trirutile-type MgBi2O6, Re_Bi, 1 in 8 by GAM -> net magnetic moment of the simulation cell (spin only) 0.087 μB, maximum site-projected spin moment 0.023 μB
NbPt2 (Immm) by r2SCAN-L -> DOS near EF (about ±0.2 eV) 0.566 states/eV per atom, average Fermi velocity 6.077 10⁵ m/s